SnMgCuNaSe4 (I-4, #82) by DFT (r2SCAN) -> volume 26.6 Å³ per atom